DFT results

At the rVV10 level, CSe [Pnma] (at 1 GPa) shows an atomic volume of 23.1 Å³/atom.
According to vdW-DF-C09, AlGaN2 [R3m] (-0.8% biaxial strain in the (0001) plane) has an atomic volume of 11.0 Å³/atom.
At the PBEsol level, Ge₄C [R3m] shows an atomic volume of 18.3 Å³/atom.
At the HSE06 level, Y₂Zr₂Ag [I4/mmm] shows an atomic volume of 25.3 Å³/atom.